Simulation summary

Compound	Symmetry	System	Functional	Result
Mo2SSe2Te	P3m1	+3% biaxial strain in the (0001) plane	r²SCAN+rVV10	elastic strain energy 23.57 meV per atom; half-trace of the in-plane stress tensor (compression negative) 5.876 GPa
15R-ZnS	-	-1.5% uniaxial strain parallel to [0001]	PET-OMat-S (machine-learned potential)	elastic strain energy 1.714 meV per atom; σ (uniaxial, tension positive) -1.807 GPa
hexagonal BaMg6Ag4	P-6m2	+4.5% [11-20]/[0001] shear strain	MACE-MPA-0 (machine-learned potential)	elastic strain energy 3.483 meV per atom; τ 1.060 GPa
tetragonal NpSn3	P4/mmm	biaxial ε∥ = +1%, (100) plane	MACE-MPA-0 (machine-learned potential)	elastic strain energy 1.524 meV per atom; half-trace of the in-plane stress tensor (compression negative) 0.952 GPa